Calculated properties

| Crystal | Case | Theory | Remark | Result |
|---|---|---|---|---|
| reaction of the OH⁻ anion with SiH(OH)2–GeH3 (model compound for SiGe) that cleaves the Si–Ge linkage in water | 3 extra explicit H2O, [etchant] = 1 M, associative pathway | DLPNO-CCSD(T)/CBS//B3LYP-D4 plus ωB97M-V/SMD solvation | this method missed its lab check; the change with temperature is unreliable; ωB97M-V's barriers for Ge and SiGe are far above those from measured etch rates | per-bond log10 TST rate (rate in s⁻¹) for 1 M etchant at T = 80 °C 5.4 |
| aqueous hydrolysis of the Si-O bond of Si(NHSiH3)(OSiH3)(OH)-OSiH3 (SiON cluster model) assisted by H3PO4 | 3 extra explicit H2O, [etchant] = 1 M, associative pathway | LC-ωPBE-D3(BJ)/SMD//B3LYP-D4 | this method missed its lab check; the change with temperature is unreliable | per-bond log10 TST rate (rate in s⁻¹) for 1 M etchant at T = 80 °C -0.3; per-bond log10 TST rate (rate in s⁻¹) for 1 M etchant at T = 160 °C 0.1 |
| the aqueous cleavage of the Si-C bond of SiF3-CH3 (a cluster model of a low-k organosilicate) by HF2⁻ | 1 further explicit water, etchant at 1 mol/L, associative path | ωB97M-V/C-PCM//B3LYP-D4 | this method missed its lab check; the change with temperature is unreliable; B3LYP-D4 and ωB97M-V disagree, so the saddle may be misplaced; with so few waters the separated reactants lie too high, so the etchant seems too reactive | per-bond log10 TST rate (rate in s⁻¹) for 1 M etchant at T = 80 °C -7.8 |
| Si–O bond cleavage by aqueous OH⁻ in the low-k organosilicate cluster model Si(CH3)(OH)2-OSi(OH)3 | 3 extra explicit H2O, [etchant] = 1 M, associative pathway | r2SCAN-D4/SMD//B3LYP-D4 | this method missed its lab check; the change with temperature is unreliable | per-bond log10 TST rate (rate in s⁻¹) for 1 M etchant at T = 80 °C 3.7 |
| the aqueous cleavage of the Si-Si bond of Si(SiH3)(CH3)(OH)-SiH3 (a cluster model of silicon with carbon) by HF | 3 further explicit waters, etchant at 1 mol/L, associative path | PBE0-D3(BJ)/SMD//B3LYP-D4 | this method missed its lab check; the change with temperature is unreliable | per-bond log10 TST rate (rate in s⁻¹) for 1 M etchant at T = 80 °C -1.8 |
| neutral Ga–P bond hydrolysis in Ga(OH)2(H2O)–PH2 (GaP cluster model) in water | no further explicit waters, etchant at 1 mol/L, hydrolysis | LC-ωPBE-D3(BJ)/SMD//B3LYP-D4 | this method missed its lab check; the change with temperature is unreliable; the metal has fewer neighbors than in many solids, so may react far more easily than its film; the metal may hold too few waters; ωB97M-V's barriers on metals are below measured ones | log10 k (Eyring, per bond, k in s⁻¹, 80 °C, pure water) 1.1; log10 k (Eyring, per bond, k in s⁻¹, 160 °C, pure water) 2.3 |
| breaking of the Ge-Si bond in a cluster model of SiGe, GeH(SiH3)2-SiH3, on reaction with HF in the aqueous phase | 3 additional explicit water molecules, 1 M etchant, direct pathway without adduct formation | LC-ωPBE-D3(BJ)/SMD//B3LYP-D4 | this method missed its lab check; the change with temperature is unreliable; ωB97M-V's barriers for Ge and SiGe are far above those from measured etch rates | per-bond log10 TST rate (rate in s⁻¹) for 1 M etchant at T = 80 °C -17.4 |
| Si–H bond rupture in aqueous medium with F⁻ as the etching species (SiGe represented by the cluster Si(GeH3)2F–H) | 3 extra explicit H2O, [etchant] = 1 M, associative pathway | LC-ωPBE-D3(BJ)/SMD//B3LYP-D4 | this method missed its lab check; the change with temperature is unreliable | per-bond log10 TST rate (rate in s⁻¹) for 1 M etchant at T = 80 °C -4.2 |
| aqueous-phase reaction of Si(CH3)3-OCH2CH3 with water that breaks the Si–O bond | pure water, 3 explicit water molecules added, direct reaction, no adduct formed | ωB97M-V/C-PCM//B3LYP-D4 | this method missed its lab check; the change with temperature is unreliable | log10 k (Eyring, per bond, k in s⁻¹, 80 °C, pure water) -10.9; log10 k (Eyring, per bond, k in s⁻¹, 160 °C, pure water) -8.1 |
| aqueous cleavage of the Si-O bond of Si(OSiH3)(OH)2-OSiH3 (a cluster model of SiO2) by water (helped by acetic acid) | 3 extra explicit H2O, [etchant] = 1 M, associative pathway | LC-ωPBE-D3(BJ)/SMD//B3LYP-D4 | this method missed its lab check; the change with temperature is unreliable | per-bond log10 TST rate (rate in s⁻¹) for 1 M etchant at T = 80 °C -0.5 |
| the aqueous cleavage of the Si-O bond of Si(OH)3-OSi(OH)3 (a cluster model of SiO2) by acetic acid | 3 further explicit waters, etchant at 1 mol/L, associative path | LC-ωPBE-D3(BJ)/SMD//B3LYP-D4 | this method missed its lab check; the change with temperature is unreliable | per-bond log10 TST rate (rate in s⁻¹) for 1 M etchant at T = 80 °C -0.3 |
| cleavage of the Si–N bond of the silicon nitride cluster model Si(NH2)2(OH)-N(SiH3)2 by H3PO4 in aqueous solution | 3 extra explicit H2O, [etchant] = 1 M, associative pathway | PBE0-D3(BJ)/SMD//B3LYP-D4 | this method missed its lab check; the change with temperature is unreliable; probably overstates the barrier, as another protonated group would leave first; ωB97M-V's Si-N barriers are far below those from measured etch rates | per-bond log10 TST rate (rate in s⁻¹) for 1 M etchant at T = 80 °C 5.6; per-bond log10 TST rate (rate in s⁻¹) for 1 M etchant at T = 160 °C 6.9 |
| the aqueous cleavage of the Sb-O bond of Sb(OH)2-OSb(OH)2 (a cluster model of the native oxide of a III-V compound of Sb) by H3PO4 | 3 further explicit waters, etchant at 1 mol/L, associative path | PBE0-D3(BJ)/SMD//B3LYP-D4 | this method missed its lab check; the change with temperature is unreliable | per-bond log10 TST rate (rate in s⁻¹) for 1 M etchant at T = 80 °C 9.3; per-bond log10 TST rate (rate in s⁻¹) for 1 M etchant at T = 160 °C 7.7 |
| neutral hydrolysis of the P–O bond in PO(OH)2-OSi(OH)3 (a cluster model of phosphosilicate glass) in aqueous solution | associative pathway in pure water, 3 extra explicit H2O | r2SCAN-D4/SMD//B3LYP-D4 | this method missed its lab check; the change with temperature is unreliable | log10 k (Eyring, per bond, k in s⁻¹, 80 °C, pure water) -7.0; log10 k (Eyring, per bond, k in s⁻¹, 160 °C, pure water) -3.5 |
| Si–Ge bond oxidation by peracetic acid (PAA) in water for the Si(OSiH3)(GeH3)2-GeH3 cluster model of SiGe beneath its native oxide | microsolvated by 3 additional waters, 1 mol/L etchant, concerted oxidation | ωB97M-V/C-PCM//B3LYP-D4 | this method missed its lab check; the change with temperature is unreliable; ωB97M-V's barriers for Ge and SiGe are far above those from measured etch rates | per-bond log10 TST rate (rate in s⁻¹) for 1 M etchant at T = 80 °C -5.9 |
| the aqueous cleavage of the Si-N bond of SiF3-NHSiH3 (a cluster model of silicon nitride) by H3PO4 | 3 further explicit waters, etchant at 1 mol/L, associative path | r2SCAN-D4/SMD//B3LYP-D4 | this method missed its lab check; the change with temperature is unreliable; ωB97M-V's Si-N barriers are far below those from measured etch rates | per-bond log10 TST rate (rate in s⁻¹) for 1 M etchant at T = 80 °C 7.4; per-bond log10 TST rate (rate in s⁻¹) for 1 M etchant at T = 160 °C 6.5 |
| rupture of the silicon–oxygen bond of the low-k organosilicate model compound Si(CH3)(OH)2-OH by H3PO4 in an aqueous medium | 3 extra explicit H2O, [etchant] = 1 M, associative pathway | LC-ωPBE-D3(BJ)/SMD//B3LYP-D4 | this method missed its lab check; the change with temperature is unreliable | per-bond log10 TST rate (rate in s⁻¹) for 1 M etchant at T = 80 °C 0.1; per-bond log10 TST rate (rate in s⁻¹) for 1 M etchant at T = 160 °C 0.5 |
| breaking of the Ge-Sn bond in a cluster model of GeSn, Ge(OH)3-SnH3, on reaction with HF in the aqueous phase | 3 extra explicit H2O, [etchant] = 1 M, associative pathway | PBE0-D3(BJ)/SMD//B3LYP-D4 | this method missed its lab check; the change with temperature is unreliable | per-bond log10 TST rate (rate in s⁻¹) for 1 M etchant at T = 80 °C -7.5 |
| the aqueous cleavage of the Ge-N bond of Ge(OH)3-NHGeH3 (a cluster model of germanium oxynitride) by HF with H3O⁺ | 3 further explicit waters, etchant at 1 mol/L, its parts already together, associative path | LC-ωPBE-D3(BJ)/SMD//B3LYP-D4 | this method missed its lab check; the change with temperature is unreliable | lg(k/s⁻¹) per bond from Eyring theory at 80 °C and c(preassociated etchant) = 1 mol/L 4.2 |
| reaction SiH2(SiH3)-SiH3 + H2O (Si-Si cleavage, aqueous, Si cluster model) | pure water, 3 explicit water molecules added, direct reaction, no adduct formed | ωB97M-V/C-PCM//B3LYP-D4 | this method missed its lab check; the change with temperature is unreliable | log10 k (Eyring, per bond, k in s⁻¹, 80 °C, pure water) -9.4; log10 k (Eyring, per bond, k in s⁻¹, 160 °C, pure water) -6.7 |
| SiO2 etching by aqueous HF2⁻ plus NH4⁺ (cluster Si(OH)2F-OSiH3, Si-O bond broken) | microsolvated by 3 additional H2O, c(preassociated etchant) = 1 mol/L, associative path | r2SCAN-D4/SMD//B3LYP-D4 | this method missed its lab check; the change with temperature is unreliable | lg(k/s⁻¹) per bond from Eyring theory at 80 °C and c(preassociated etchant) = 1 mol/L 6.1 |
| the aqueous oxidation of the Ge-Ge bond of GeHF2-GeH3 (a cluster model of germanium) by H2O2 | 3 further explicit waters, etchant at 1 mol/L, multistep oxidation | LC-ωPBE-D3(BJ)/SMD//B3LYP-D4 | this method missed its lab check; the change with temperature is unreliable; ωB97M-V's barriers for Ge and SiGe are far above those from measured etch rates | per-bond log10 TST rate (rate in s⁻¹) for 1 M etchant at T = 80 °C -9.5 |
| aqueous cleavage of the Sn-O bond of Sn(OH)3-OGa(OH)2(H2O) (a cluster model of an oxide of In, Ga, Zn or Sn, such as IGZO or ITO) by HF2⁻ | 3 added explicit waters, c(etchant) = 1 mol/L, via initial addition of the new group to the metal | r2SCAN-D4/SMD//B3LYP-D4 | this method missed its lab check; the change with temperature is unreliable; the metal has fewer neighbors than in many solids, so may react far more easily than its film; the metal may hold too few waters; ωB97M-V's barriers on metals are below measured ones; forms with a further bridge, which can be much lower, were left out | per-bond log10 TST rate (rate in s⁻¹) for 1 M etchant at T = 80 °C 6.2 |
| HF-induced Si–Si bond scission in the silicon model cluster Si(SiH3)2(OH)–SiH3 in the aqueous phase | 1 further explicit water, etchant at 1 mol/L, associative path | ωB97M-V/C-PCM//B3LYP-D4 | this method missed its lab check; the change with temperature is unreliable; a lower path may exist | per-bond log10 TST rate (rate in s⁻¹) for 1 M etchant at T = 80 °C -12.4 |